First-principles data

| crystal | space group | case | functional | result |
|---|---|---|---|---|
| ordered Ge0.0625Si0.9375 | Amm2 | - | r2SCAN | longest Ge bond length in the first coordination shell 2.393 angstrom |
| Ge4SSe3 | Pm | +1% biaxial strain in the (001) plane | rev-vdW-DF2 | longest Ge bond length in the first coordination shell 2.610 angstrom; strain component in the direction normal to (001) -0.413 % |
| Pd2GeBi | Cm | at 2.5 GPa | PBE | longest Ge bond length in the first coordination shell 2.933 angstrom; volume change -2.395 % |
| Ni2GeSi | P21/m | +2.4% uniaxial strain along [100] | PBEsol | longest Ge bond length in the first coordination shell 2.788 angstrom; mean transverse normal strain -0.872 % |
| ZrGe2SiO8 | C2 | -1.5% biaxial strain in the (001) plane | PBEsol | longest Ge bond length in the first coordination shell 1.754 angstrom; strain component in the direction normal to (001) -0.199 % |
| GeSiN2O | P21 | +0.75% (100) biaxial strain | PBE | longest Ge bond length in the first coordination shell 1.854 angstrom; strain component in the direction normal to (100) -0.371 % |
| ordered RuGe0.5Si0.5 | P21 | +1.5% (001) biaxial strain | PBEsol | longest Ge bond length in the first coordination shell 3.010 angstrom; strain component in the direction normal to (001) -1.597 % |
| SnGeSSe | Pmc21 | - | rev-vdW-DF2 | longest Ge bond length in the first coordination shell 2.579 angstrom |
| SrZrCo4Ge4 | C2/m | +2.25% biaxial strain in the (010) plane | PBEsol | longest Ge bond length in the first coordination shell 2.643 angstrom; strain component in the direction normal to (010) -2.051 % |
| Pd2Ni2SiGe3 | Pm | +2.4% (001) biaxial strain | PBE | longest Ge bond length in the first coordination shell 2.858 angstrom; strain component in the direction normal to (001) -2.788 % |
| orthorhombic germanium monosulfide | - | +3% (100) biaxial strain | rev-vdW-DF2 | longest Ge bond length in the first coordination shell 2.494 angstrom; strain component in the direction normal to (100) -1.407 % |